| Compound | Case | Theory | Remark | Result |
|---|---|---|---|---|
| uncovered (111) face of iridium | N atom (bonded to 2 C and Al, and to Ir of the surface; one of 2 alike) of intact adsorbed Al(NMe2)3, coverage 0.98 per nm² | RPBE ΔSCF on r2SCAN+rVV10 geometries | its lab check passed, but had no case like this | N 1s core-level binding energy relative to E_F (calibrated against one experimental peak) 398.34 eV |
| non-crystalline Al2O3 carrying 7.2 OH per nm² of surface | N atom (bonded to 2 C and Zr, and to Al of the surface) of intact adsorbed Zr(NEtMe)4, coverage 0.45 per nm² | PBEsol ΔSCF on r2SCAN+rVV10 geometries | its lab check passed, but had no case like this; one small patch, and a learned potential made the glass; the surface is metastable, as it has a lower form; at best metastable, as a reacted form is lower; a bond of the surface opens | binding energy E_b of the nitrogen 1s level with respect to the vacuum level of the surface without adsorbates (calibrated to one measured line) 403.46 eV |
| α-cristobalite SiO2(101) with 2.4 OSiMe3 and 2.4 OH per nm² | N atom (in a molecule with no bond to the surface; bonded to 2 H and N; accepting an H bond from O) of intact adsorbed N2H4, coverage 0.61 per nm² | HSE06 ΔSCF on r2SCAN+rVV10 geometries | its lab check passed, but had no case like this; one of several forms of this termination | binding energy E_b of the nitrogen 1s level with respect to the vacuum level of the surface without adsorbates (calibrated to one measured line) 405.01 eV |
| NH2/H-terminated GaN(10-10) (one NH2 on each top-layer Ga, one H on each top-layer N) | surface N atom (bonded to 2 H and Ga, and to Hf of the adsorbate; donating an H bond to N; 0.1 Å above the adsorbate-free surface's top heavy atom) beside the adsorbed product of the step N-H* + Hf(NMe2)4 → N-Hf(NMe2)3* + HNMe2, coverage 1.01 per nm² | PBEsol ΔSCF on r2SCAN+rVV10 geometries | its lab check passed, but had no case like this; the product may have lower forms | binding energy E_b of the nitrogen 1s level with respect to the vacuum level of the surface without adsorbates (calibrated to one measured line) 402.30 eV; N 1s binding energy shift relative to the substrate peak 1.07 eV |
| SiO2 (nitrided) on SiC (4H polytype, (11-20) plane) | N atom (bonded to 1 H at 1.03 Å and 3 Si at 1.84 to 1.87 Å; bonded to the added H; 1.1 Å into the 4H-SiC from the interface) at interstitial H (charge +1; 1.9 Å into the 4H-SiC from the interface) in a stack | r2SCAN ΔSCF on HSE06 geometries | atoms' shifts narrowly missed their lab check; one small model of the interface | N 1s core-electron binding energy (CEBE) from the 4H-SiC VBM, with one-line calibration to experiment 398.76 eV |
| TiN(111), with a full layer of NH in the places of the next N | surface N atom (bonded to H and 3 Ti, and to Hf of the adsorbate; donating an H bond to Br; 0.1 Å above the adsorbate-free surface's top heavy atom; one of 3 alike) beside intact adsorbed HfBr4, coverage 1.08 per nm² | RPBE ΔSCF on r2SCAN+rVV10 geometries | its lab check passed, but had no case like this; an idealized termination | N 1s core-level binding energy relative to E_F (calibrated against one experimental peak) 396.77 eV; N 1s binding energy shift relative to the substrate peak -0.45 eV |
| β-Si3N4(0001) with 6.0 NH2 and 6.0 NH per nm² | surface N atom (bonded to 2 Si, and to Ni of the adsorbate; 1.5 Å below the adsorbate-free surface's top heavy atom) beside the adsorbed product of the step N-H* + NiCp2 → N-Ni(C5H5)* + CpH, coverage 0.67 per nm² | r2SCAN ΔSCF on r2SCAN+rVV10 geometries | its lab check passed, but had no case like this; the product may have lower forms | binding energy E_b of the nitrogen 1s level with respect to the vacuum level of the surface without adsorbates (calibrated to one measured line) 399.47 eV; N 1s binding energy shift relative to the substrate peak -0.95 eV; N 1s initial-state shift vs. the substrate line -0.63 eV; final-state relaxation term in BE(N 1s) − BE(substrate N 1s) -0.32 eV |
| HfO2/SiO2/Si0.75Ge0.25(001) (channel strained to Si) | added N atom (bonded to 3 Si at 1.81 to 1.84 Å; 2.6 Å into the Si0.75Ge0.25 from the Si0.75Ge0.25/SiO2 interface at the channel's upper face) at N on Si's site with added H (charge 0; 3.2 Å into the Si0.75Ge0.25 from the Si0.75Ge0.25/SiO2 interface at the channel's upper face) in a stack | PBEsol ΔSCF on HSE06 geometries | atoms' shifts narrowly missed their lab check; one small model of the interface; the alloy is an ordered stand-in | N 1s line position on the binding-energy scale (Si0.75Ge0.25 VBM at zero, calibrated to one measured line) 397.91 eV |
| bare Si(100), with buckled dimers (p(2×2)) | N atom (bonded to 2 C and Zr; one of 2 alike) of intact adsorbed Zr(NEtMe)4, coverage 0.42 per nm² | PBEsol ΔSCF on r2SCAN+rVV10 geometries | its lab check passed, but had no case like this; partly dissociated, with a bond stretched by over 18% | binding energy E_b of the nitrogen 1s level with respect to the vacuum level of the surface without adsorbates (calibrated to one measured line) 403.01 eV |
| uncovered (111) face of platinum | N atom (bonded to 3 H, and to Pt of the surface) of intact adsorbed NH3, coverage 0.94 per nm² | PBEsol ΔSCF on r2SCAN+rVV10 geometries | - | N 1s core-level binding energy relative to E_F (calibrated against one experimental peak) 400.02 eV |
| clean hexagonal La2O3(0001) | N atom (bonded to H and 2 Si, and to La of the surface) of intact adsorbed SiMe3(NHSiMe3), coverage 0.83 per nm² | r2SCAN ΔSCF on r2SCAN+rVV10 geometries | its lab check passed, but had no case like this; a little less sure, as it converged slowly | binding energy E_b of the nitrogen 1s level with respect to the vacuum level of the surface without adsorbates (calibrated to one measured line) 402.73 eV |
| hydroxylated (-111) facet of m-HfO2 bearing 2.3 terminal and 2.3 bridging OH groups plus 2.3 adsorbed H2O per nm² | N atom (bonded to 2 C and Hf, and to Hf of the surface) of intact adsorbed Hf(NMe2)4, coverage 0.76 per nm² | r2SCAN ΔSCF on r2SCAN+rVV10 geometries | its lab check passed, but had no case like this; at best metastable, as a reacted form is lower; a bond of the surface opens | binding energy E_b of the nitrogen 1s level with respect to the vacuum level of the surface without adsorbates (calibrated to one measured line) 402.94 eV |
| (010)-oriented monoclinic HfO2 between two (001)-oriented TiN electrodes | N atom (bonded to 5 Ti at 2.01 to 2.11 Å; 2.2 Å from the defect's centre; 2.0 Å into the electrode from the electrode's outer plane) at a Ti vacancy (4.2 Å into the electrode from the electrode's outer plane) in a stack | r2SCAN ΔSCF | atoms' shifts narrowly missed their lab check; one small model of the interface; the stack has a lower, rebuilt form | N 1s BE (vs. E_F, calibrated to one measured line) 396.62 eV; N 1s core-level shift (CLS) referenced to the mean binding energy within the electrode in the absence of the defect -0.41 eV |
| orthorhombic Hf0.5Zr0.5O2 between TiN(111) electrodes with 5.6 more O per nm² | N atom (bonded to 6 Ti at 2.13 to 2.17 Å; 3.0 Å from the defect's centre; 3.5 Å into the electrode from the electrode's outer plane that the polarization points away from) at an N vacancy (3.5 Å into the electrode from the electrode's outer plane that the polarization points towards) in a stack | PBEsol ΔSCF on r2SCAN geometries | atoms' shifts narrowly missed their lab check; one small model of the interface; the oxide has a head-to-head domain wall | N 1s BE (vs. E_F, calibrated to one measured line) 397.27 eV; N 1s core-level shift (CLS) referenced to the mean binding energy within the electrode in the absence of the defect 0.04 eV; initial-state part of ΔE_B(N 1s) w.r.t. the mean E_B of interior electrode sites with the defect absent 0.03 eV; N 1s final-state shift vs. the mean peak position in the electrode interior in the absence of the defect 0.01 eV |
| amorphous Ta2O5 with 4.7 OH per nm² | N atom (in C9H17N2Zr; bonded to 2 C and Zr; one of 2 alike) of the adsorbed product of the step O-H* + ZrCp(NMe2)3 → O-Zr(C5H5)(NMe2)2* + HNMe2, coverage 0.79 per nm² | PBEsol ΔSCF on r2SCAN+rVV10 geometries | its lab check passed, but had no case like this; one small patch, and a learned potential made the glass; the surface is metastable, as it has a lower form; the product may have lower forms | binding energy E_b of the nitrogen 1s level with respect to the vacuum level of the surface without adsorbates (calibrated to one measured line) 402.82 eV |
| (2×1)-reconstructed Si0.5Ge0.5(100) with each dimer atom capped by a single H | N atom (in NH2; bonded to 2 H, and to Si of the surface) of reacted NH (turned into NH2 (with H from the slab, on Si)), coverage 0.82 per nm² | HSE06 ΔSCF on r2SCAN+rVV10 geometries | one random arrangement of the alloy; other products may be lower | binding energy E_b of the nitrogen 1s level with respect to the vacuum level of the surface without adsorbates (calibrated to one measured line) 403.03 eV |
| non-crystalline InGaZnO4 carrying 6.9 OH per nm² of surface | N atom (in C4H12HfN2; bonded to 2 C and Hf) of the adsorbed product of the step O-H* + O-Hf(NMe2)3* → (O)2Hf(NMe2)2* + HNMe2 (earlier: Hf(NMe2)4 binds at O-H and loses NMe2 as HNMe2), coverage 0.86 per nm² | PBEsol ΔSCF on r2SCAN+rVV10 geometries | its lab check passed, but had no case like this; one small patch, and a learned potential made the glass; the surface is metastable, as it has a lower form; the product may have lower forms | binding energy E_b of the nitrogen 1s level with respect to the vacuum level of the surface without adsorbates (calibrated to one measured line) 402.41 eV |
| clean (110) surface of InAs | N atom (in H3N2; bonded to H and N, and to In of the surface) of the adsorbed product of the step N2H4 → NHNH2* + H* (N2H4 dissociates at a bond to H), coverage 0.64 per nm² | r2SCAN ΔSCF on r2SCAN+rVV10 geometries | its lab check passed, but had no case like this; the product may have lower forms | binding energy E_b of the nitrogen 1s level with respect to the vacuum level of the surface without adsorbates (calibrated to one measured line) 402.51 eV |
| θ-TaN(0001), with a full layer of NH in the places of the next N | N atom (in C6H18HfN3; bonded to 2 C and Hf; accepting an H bond from N; one of 3 alike) of the adsorbed product of the step N-H* + Hf(NMe2)4 → N-Hf(NMe2)3* + HNMe2, coverage 1.12 per nm² | r2SCAN ΔSCF on r2SCAN+rVV10 geometries | its lab check passed, but had no case like this; an idealized termination; the program warned about the relaxation's electronic state; the slab is probably too thin, so it may be 0.4 eV off; the product may have lower forms | N 1s core-level binding energy relative to E_F (calibrated against one experimental peak) 397.43 eV; N 1s binding energy shift relative to the substrate peak -0.47 eV; N 1s initial-state shift vs. the substrate line -1.72 eV; final-state relaxation term in BE(N 1s) − BE(substrate N 1s) 1.25 eV |
| hydroxylated m-ZrO2(001) slab with 7.5 bridge-bonded OH per nm² of surface | N atom (in C6H18HfN3; bonded to 2 C and Hf, and to Zr of the surface) of the adsorbed product of the step O-H* + Hf(NMe2)4 → O-Hf(NMe2)3* + HNMe2, coverage 0.93 per nm² | HSE06 ΔSCF on r2SCAN+rVV10 geometries | its lab check passed, but had no case like this; the product may have lower forms | binding energy E_b of the nitrogen 1s level with respect to the vacuum level of the surface without adsorbates (calibrated to one measured line) 402.92 eV |
| hydroxylated (111)-oriented slab of bixbyite In2O3 with 3.4 bridged OH groups per nm² | N atom (in C9H17N2Zr; bonded to 2 C and Zr) of the adsorbed product of the step O-H* + ZrCp(NMe2)3 → O-Zr(C5H5)(NMe2)2* + HNMe2, coverage 0.56 per nm² | r2SCAN ΔSCF on r2SCAN+rVV10 geometries | its lab check passed, but had no case like this; the product may have lower forms | binding energy E_b of the nitrogen 1s level with respect to the vacuum level of the surface without adsorbates (calibrated to one measured line) 402.55 eV |
| uncovered (110) face of tungsten | N atom (in C2H6N; bonded to 2 C, and to 2 W of the surface; one of 2 alike) of the adsorbed product of the step Ti(NMe2)3* → Ti(NMe2)2* + NMe2* (earlier: Ti(NMe2)4 dissociates at its bond to NMe2), coverage 0.88 per nm² | RPBE ΔSCF on r2SCAN+rVV10 geometries | its lab check passed, but had no case like this; the product may have lower forms | N 1s core-level binding energy relative to E_F (calibrated against one experimental peak) 398.62 eV |
| hydroxylated (001) surface of anatase TiO2 with 4.7 terminal OH groups per nm² | N atom (bonded to 2 C and Hf; one of 2 alike) of intact adsorbed Hf(NMe2)4, coverage 0.78 per nm² | PBEsol ΔSCF on r2SCAN+rVV10 geometries | its lab check passed, but had no case like this; the real surface's full reconstruction is left out; at best metastable, as a reacted form is lower | binding energy E_b of the nitrogen 1s level with respect to the vacuum level of the surface without adsorbates (calibrated to one measured line) 403.08 eV |
| uncovered (111) face of copper | N atom (bonded to H, C and Si) of intact adsorbed SiH2(NHtBu)2, coverage 0.67 per nm² | RPBE ΔSCF on r2SCAN+rVV10 geometries | its lab check passed, but had no case like this | N 1s core-level binding energy relative to E_F (calibrated against one experimental peak) 398.30 eV |
| F-covered AlN(0001) (3 F per 4 topmost Al) | N atom (bonded to 2 C, and to Al of the surface) of intact adsorbed pyridine, coverage 1.00 per nm² | PBEsol ΔSCF on r2SCAN+rVV10 geometries | its lab check passed, but had no case like this; the slab has an unscreened polarization field; the slab's own field lowers the top's lines by roughly 0.55 eV against the substrate's; a bond of the surface opens | binding energy E_b of the nitrogen 1s level with respect to the vacuum level of the surface without adsorbates (calibrated to one measured line) 405.94 eV; N 1s binding energy shift relative to the substrate peak 2.47 eV |
| hydroxylated wurtzite ZnO(0001) (5.6 bridging OH/nm²) | N atom (bonded to 2 C and Hf, and to Zn of the surface; one of 2 alike) of intact adsorbed Hf(NMe2)4, coverage 0.92 per nm² | HSE06 ΔSCF on r2SCAN+rVV10 geometries | its lab check passed, but had no case like this; the slab has an unscreened polarization field; the slab's own field lowers the top's lines by roughly 0.2 eV against the substrate's; a bond of the surface opens | binding energy E_b of the nitrogen 1s level with respect to the vacuum level of the surface without adsorbates (calibrated to one measured line) 401.28 eV |
| a-Si2N2O terminated by NH2 (1.7 nm⁻²), OH (3.4 nm⁻²) and NH (3.4 nm⁻²) | surface N atom (bonded to H and 3 Si; donating an H bond to O; 2.0 Å below the adsorbate-free surface's top heavy atom) beside intact adsorbed HfI4, coverage 0.85 per nm² | r2SCAN ΔSCF on r2SCAN+rVV10 geometries | its lab check passed, but had no case like this; one small patch, and a learned potential made the glass; the surface is metastable, as it has a lower form; a bond of the surface opens | binding energy E_b of the nitrogen 1s level with respect to the vacuum level of the surface without adsorbates (calibrated to one measured line) 403.92 eV; N 1s binding energy shift relative to the substrate peak 1.72 eV; N 1s initial-state shift vs. the substrate line 1.64 eV; final-state relaxation term in BE(N 1s) − BE(substrate N 1s) 0.08 eV |
| clean (001) face of TiSi2 in the C54 structure | N atom (in C6H18HfN3; bonded to 2 C and Hf, and to Ti of the surface; one of 2 alike) of reacted HfCp(NMe2)3 (split into C6H18HfN3 (on Si and Ti) and C5H5 (on Ti)), coverage 0.64 per nm² | PBEsol ΔSCF on r2SCAN+rVV10 geometries | its lab check passed, but had no case like this; the thin slab distorts; the surface is metastable, as it has a lower form; other products may be lower | N 1s core-level binding energy relative to E_F (calibrated against one experimental peak) 398.53 eV |
| bare Ge(100) in the p(2×2) buckled-dimer reconstruction | N atom (in C8H24N4Ta; bonded to 2 C and Ta; N-C 1.44 to 1.46 Å, N-Ta 2.00 Å; one of 3 alike) of reacted Ta(NMe2)5 (split into C8H24N4Ta (on Ge) and C2H6N (on Ge)), coverage 0.78 per nm² | HSE06 ΔSCF on r2SCAN+rVV10 geometries | its lab check passed, but had no case like this; other products may be lower | binding energy E_b of the nitrogen 1s level with respect to the vacuum level of the surface without adsorbates (calibrated to one measured line) 403.03 eV |
| Si-terminated bare CoSi2(111) surface (outermost trilayer Si-Co-Si) | N atom (bonded to H, N and C) of intact adsorbed benzotriazole, coverage 0.91 per nm² | r2SCAN ΔSCF on r2SCAN+rVV10 geometries | its lab check passed, but had no case like this | N 1s core-level binding energy relative to E_F (calibrated against one experimental peak) 401.20 eV |
| pristine (010) facet of Pnma NiSi (smallest lattice constant b) | N atom (in C2H6N; bonded to 2 C, and to Si and Ni of the surface) of reacted Ta(NMe2)5 (split into C8H24N4Ta (on Ni and Si) and C2H6N (on Ni and Si)), coverage 0.44 per nm² | RPBE ΔSCF on r2SCAN+rVV10 geometries | its lab check passed, but had no case like this; the thin slab distorts; the surface is metastable, as it has a lower form; other products may be lower | N 1s core-level binding energy relative to E_F (calibrated against one experimental peak) 398.92 eV |
| Ru(0001) fully covered with fcc-site H | N atom (bonded to H, C and Si; one of 2 alike) of intact adsorbed SiH2(NHtBu)2, coverage 0.63 per nm² | r2SCAN ΔSCF on r2SCAN+rVV10 geometries | its lab check passed, but had no case like this; at best metastable, as a reacted form is lower | N 1s core-level binding energy relative to E_F (calibrated against one experimental peak) 397.80 eV |